rev-vdW-DF2 run on LaPd2GaGe in P4/nmm (remark: doubtful: it includes the strain energy of another functional's geometry) finished: formation energy from the elements = -0.84 eV/atom
AM05 run on Y15RuO24 in R-3, rhombohedral finished: largest atomic spin magnetic moment = 0.813 μ_B
PBEsol run on La5As4Bi in I4/mmm, tetragonal, (110) slab, film thickness 12.4 Å finished: E_vac − E_F = 3.77 eV
HSE06 run on Zr5BSn3 in P6_3/mcm, hexagonal finished: electronic DOS in a window of about ±0.4 eV centered on the Fermi energy = 0.505 states/eV per atom
HSE06 run on MgB4 (magnesium tetraboride) in Pnma, orthorhombic, Se atom occupying a B lattice site (Se_B) (5-fold site), on 1 of 32 sublattice sites finished: calculated largest energy gap near the Fermi level = 0.719 eV, calculated energy of the lowest unoccupied state relative to the highest occupied state = 0.000 eV
HSE06+D3(BJ) run on ordered ZrI0.5Br2.5 in Amm2, orthorhombic, S atom occupying an I lattice site (S_I), on 1 of 4 sublattice sites finished: calculated energy of the lowest unoccupied state relative to the highest occupied state = 0.000 eV
mBEEF run on BaPd2Ge in P6_3/mmc, hexagonal, neutral Pd vacancy (V_Pd), 32 atoms per supercell finished: electronic DOS in a window of about ±0.4 eV centered on the Fermi energy = 0.535 states/eV per atom
optB88-vdW run on Mo2ReS4Se2 in Cm, sheet, 1 layer finished: electronic DOS in a window of about ±0.2 eV centered on the Fermi energy = 0.538 states/eV per atom
r2SCAN run on β-diboron trioxide in Cmc2_1, orthorhombic, H atom occupying an O lattice site (H_O) (3-fold site), on 1 of 18 sublattice sites finished: net spin magnetisation per cell = 1 μ_B, largest atomic spin magnetic moment = 0.102 μ_B
PBEsol run on SrCo2PAs in I4mm, tetragonal, Ir atom occupying a Co lattice site (Ir_Co), on 1 of 10 sublattice sites finished: energy of substitution = 0.15 eV
rev-vdW-DF2 run on VNi2Si3 in R3m, rhombohedral, neutral Ni vacancy (Vac_Ni) (next to 5 Si and 3 V), 24 atoms per supercell finished: electronic DOS in a window of about ±0.4 eV centered on the Fermi energy = 0.540 states/eV per atom
PBEsol run on Ni2SnSb, (010) slab, thickness: approx. 10 Å, indexing: ordered cell, substitution: In for outermost Sn finished: E_vac − E_F = 4.32 eV